{"formula": "amorphous In-Ga oxide (In:Ga = 1:2)", "case": "O atom (bonded to 1 In and 2 Ga; 2.89 Å from the defect) at interstitial H (charge -1; as a hydroxyl; nearest metals Ga at 2.5 Å, In at 2.7 Å, Ga at 3.1 Å, In at 3.2 Å and Ga at 3.2 Å)", "xc": "HSE06 on r²SCAN geometries", "remark": "such values missed their lab check; a learned potential made the glass; the structure isn't a minimum in HSE06; metals trap two of the electrons, and in HSE06 such forms are almost never as stable as charge +1; includes a lasting rearrangement of the glass", "nuclear quadrupole coupling constant C_Q of ¹⁷O [MHz]": 5.54}
{"formula": "amorphous indium zinc oxide with an atomic In:Zn ratio of 5:1", "case": "O atom (bonded to 3 In; 3.16 Å from the defect) at an O vacancy holding one H (charge +1; as H on metal; the missing O was bonded to 3 In; nearest metals In at 1.9 Å, In at 2.0 Å, In at 2.1 Å, Zn at 3.5 Å and In at 3.5 Å)", "xc": "r²SCAN", "remark": "such values missed their lab check; a learned potential made the glass", "nuclear quadrupole coupling constant C_Q of ¹⁷O [MHz]": 5.72, "quadrupolar asymmetry parameter ηQ": 0.31}
{"formula": "amorphous indium gallium zinc oxide with an atomic ratio of In:Ga:Zn = 2:1:2", "case": "O atom (bonded to 1 In and 3 Zn; 2.87 Å from the defect) at interstitial H (charge -1; as H on metal; nearest metals Ga at 1.7 Å, In at 1.8 Å, Zn at 3.0 Å, In at 3.0 Å and Zn at 3.1 Å)", "xc": "r²SCAN", "remark": "such values missed their lab check; a learned potential made the glass; usually not the lowest form at this charge; includes a lasting rearrangement of the glass", "nuclear quadrupole coupling constant C_Q of ¹⁷O [MHz]": -0.91, "quadrupolar asymmetry parameter ηQ": 0.69}
{"formula": "amorphous In-Ga-Zn oxide (In:Ga:Zn = 1:4:1)", "case": "O atom (bonded to 1 In, 1 Ga and 1 Zn at 1.82 to 2.10 Å), defect-free, quenched sample 7", "xc": "r²SCAN with semicore states", "remark": "such values missed their lab check; a learned potential made the glass", "nuclear quadrupole coupling constant C_Q of ¹⁷O [MHz]": 5.71}
{"formula": "non-crystalline Ga2O3", "case": "O atom (bonded to 3 Ga; 2.58 Å from the defect) at an O vacancy (charge 0; the missing O was bonded to 3 Ga; nearest metals Ga at 1.4 Å, Ga at 1.7 Å, Ga at 2.3 Å, Ga at 3.0 Å and Ga at 3.6 Å)", "xc": "HSE06 on r²SCAN geometries", "remark": "such values missed their lab check; a learned potential made the glass", "nuclear quadrupole coupling constant C_Q of ¹⁷O [MHz]": 5.97}
{"formula": "amorphous indium gallium zinc oxide with an atomic ratio of In:Ga:Zn = 1:3:2", "case": "O atom (bonded to 3 Ga at 1.83 to 1.96 Å), defect-free, quenched sample 8", "xc": "r²SCAN with semicore states", "remark": "such values missed their lab check; a learned potential made the glass", "nuclear quadrupole coupling constant C_Q of ¹⁷O [MHz]": -3.55}
{"formula": "amorphous indium gallium oxide with an atomic In:Ga ratio of 1:1", "case": "O atom (bonded to 3 In and 1 Ga; 3.93 Å from the defect) at an O vacancy holding one H (charge -1; as H on metal; the missing O was bonded to 2 In and 1 Ga; nearest metals Ga at 1.5 Å, In at 1.8 Å, In at 2.3 Å, Ga at 3.0 Å and Ga at 3.3 Å)", "xc": "LAK on r²SCAN geometries", "remark": "such values missed their lab check; a learned potential made the glass; it may ionize in a larger cell; metals trap two of the electrons, and in HSE06 such forms are almost never as stable as charge +1", "nuclear quadrupole coupling constant C_Q of ¹⁷O [MHz]": 2.95}
{"formula": "amorphous indium zinc oxide with an atomic In:Zn ratio of 1:2", "case": "O atom (bonded to 1 In and 4 Zn at 1.94 to 2.26 Å), defect-free, quenched sample 5", "xc": "r²SCAN with semicore states", "remark": "such values missed their lab check; a learned potential made the glass", "nuclear quadrupole coupling constant C_Q of ¹⁷O [MHz]": -1.36}
{"formula": "amorphous In-Ga-Zn oxide (In:Ga:Zn = 3:1:1)", "case": "O atom (bonded to 2 In and 2 Zn at 1.94 to 2.32 Å), defect-free, quenched sample 5", "xc": "r²SCAN with semicore states", "remark": "such values missed their lab check; a learned potential made the glass", "nuclear quadrupole coupling constant C_Q of ¹⁷O [MHz]": -1.77}
{"formula": "amorphous In-Ga-Zn oxide (In:Ga:Zn = 2:3:1)", "case": "O atom (bonded to 1 In, 1 Ga and 1 Zn at 1.86 to 2.11 Å), defect-free, quenched sample 7", "xc": "LAK on r²SCAN geometries", "remark": "such values missed their lab check; a learned potential made the glass", "nuclear quadrupole coupling constant C_Q of ¹⁷O [MHz]": 4.95}
{"formula": "amorphous indium gallium zinc oxide with an atomic ratio of In:Ga:Zn = 2:1:1", "case": "O atom (bonded to 1 In and 2 Ga; 3.02 Å from the defect) at an O vacancy (charge 0; the missing O was bonded to 3 In and 1 Zn; nearest metals In at 1.8 Å, Zn at 2.1 Å, In at 2.3 Å, In at 2.3 Å and Ga at 3.3 Å)", "xc": "r²SCAN", "remark": "such values missed their lab check; a learned potential made the glass; the sign means little, as η is near 1", "nuclear quadrupole coupling constant C_Q of ¹⁷O [MHz]": -4.98, "quadrupolar asymmetry parameter ηQ": 0.94}
{"formula": "amorphous indium gallium zinc oxide with an atomic ratio of In:Ga:Zn = 1:1:4", "case": "O atom (bonded to 1 Ga and 3 Zn at 1.88 to 2.05 Å), defect-free, quenched sample 6", "xc": "r²SCAN with semicore states", "remark": "such values missed their lab check; a learned potential made the glass", "nuclear quadrupole coupling constant C_Q of ¹⁷O [MHz]": 2.72}
{"formula": "amorphous indium gallium oxide with an atomic In:Ga ratio of 1:5", "case": "O atom (bonded to 3 In and 1 Ga; 3.08 Å from the defect) at interstitial H (charge -1; as H on metal; nearest metals Ga at 1.6 Å, Ga at 1.9 Å, Ga at 2.6 Å, Ga at 2.9 Å and Ga at 3.0 Å)", "xc": "r²SCAN", "remark": "such values missed their lab check; a learned potential made the glass; usually not the lowest form at this charge", "nuclear quadrupole coupling constant C_Q of ¹⁷O [MHz]": -2.94, "quadrupolar asymmetry parameter ηQ": 0.43}
{"formula": "amorphous In-Ga oxide (In:Ga = 2:1)", "case": "O atom (bonded to 2 In and 1 Ga; 3.87 Å from the defect) at an O vacancy (charge +2; the missing O was bonded to 3 In and 1 Ga; nearest metals In at 2.3 Å, Ga at 2.4 Å, In at 2.5 Å, In at 3.2 Å and Ga at 3.5 Å)", "xc": "r²SCAN", "remark": "such values missed their lab check; a learned potential made the glass", "nuclear quadrupole coupling constant C_Q of ¹⁷O [MHz]": 4.94, "quadrupolar asymmetry parameter ηQ": 0.47}
{"formula": "amorphous Ga-Zn oxide (Ga:Zn = 1:5)", "case": "O atom (bonded to 4 Zn at 1.94 to 2.12 Å), defect-free, quenched sample 6", "xc": "r²SCAN with semicore states", "remark": "such values missed their lab check; a learned potential made the glass; the sign means little, as η is near 1", "nuclear quadrupole coupling constant C_Q of ¹⁷O [MHz]": 1.45}
{"formula": "amorphous gallium zinc oxide with an atomic Ga:Zn ratio of 5:1", "case": "O atom (bonded to 2 Ga and 1 Zn; 3.00 Å from the defect) at an O vacancy holding one H (charge -1; as H on metal; the missing O was bonded to 3 Ga; nearest metals Ga at 1.8 Å, Ga at 1.8 Å, Ga at 1.9 Å, Zn at 3.6 Å and Ga at 3.6 Å)", "xc": "LAK on r²SCAN geometries", "remark": "such values missed their lab check; a learned potential made the glass; metals trap two of the electrons", "nuclear quadrupole coupling constant C_Q of ¹⁷O [MHz]": 5.42}